Simulation summary

B20 NiSi in P213; DFT-PBE; density of states within about 0.2 eV of the Fermi energy: 0.336 states/eV per atom
Mg₂TiGeO₆ in R3, #146, Mg-site Cu (Cu_Mg) (site 1 of 2), 1/8 substitution; DFT-PBE; lattice constant a: 5.061 Å; length of lattice vector c: 13.94 Å; ⟨d⟩ from the doped site to its 6 NNs: 2.139 Å; change in cell volume per atom: 0.074 %
YNi₂Si₂(100) surface in I4/mmm, #139, 7.9 Å slab; DFT-PBE; mean nearest-neighbour distance: 2.395 Å; distance between the top and bottom atomic planes of the slab: 6.229 Å; min. internuclear distance: 2.235 Å
anatase HfO₂; DFT-PBEsol; static εr: 13; vs expt.: HfO2 (phase not stated): static permittivity = 21 (approximate value)
Si2N2O in Cmc21, (010) surface, 8.3 Å film; DFT-r2SCAN; CBM depth below vacuum: 3.3 eV
Na₂AuSn in F4̄3m, #216, neutral O interstitial (Oᵢ), calculated in a cell of 32 atoms; DFT-r2SCAN; density of states within about 0.4 eV of the Fermi energy: 0.325 states/eV per atom
Pt2SnSi in Pmn21, (100) surface, 3.6 Å film; DFT-r2SCAN (remark: doubtful: it includes the strain energy of another functional's geometry); E_surf: 0.9 J m-2
Sn2Ge2S3Te in Pm, sheet, 2 layers; rev-vdW-DF2 (remark: doubtful); IP: 4.8 eV
TiTaAlC in P3̄m1, #164; DFT-r2SCAN; density of states within about 0.4 eV of the Fermi energy: 0.293 states/eV per atom
In₂B₃AlAs₆ in Cm, #8; DFT-PBEsol; E_f: 0.1 eV/atom
LaYGeI₂ in R3m, #160, 2D sheet, N = 2 layers; PBE+D3(BJ) (remark: doubtful); CBM depth below vacuum: 4.4 eV
double perovskite Ba₂LiReO₆; DFT-PBE (remark: doubtful); directional harmonic mean hole mass ⟨1/mh*⟩⁻¹: 2.423 m_0
rock-salt ZnO, neutral O vacancy (V_O), calculated in a cell of 32 atoms; DFT (LDA); calculated largest spacing between adjacent energy levels near the Fermi level: 1.388 eV; calculated energy of the lowest unoccupied state relative to the highest occupied state: 1.388 eV; vs expt.: undoped ZnO (phase not stated): band gap = 3.44 eV (direct, extrapolated to 0 K)
ordered GaTe₀.₅Se₀.₅ in P3m1, #156, 2D sheet, number of layers: 1; PBE+D3(BJ); mean nearest-neighbour distance: 2.513 Å; thickness d from the bottommost to the topmost atom: 4.899 Å; lattice constant a: 3.931 Å
InAl3O6 in R3, Ge substituting for Al (site 1 of 3), 1 in 12; DFT-PBEsol (remark: doubtful); ΔE_sub: 5.6 eV
Sr2Hf2Pb2As in Cc; AM05; volume: 28 Å³/atom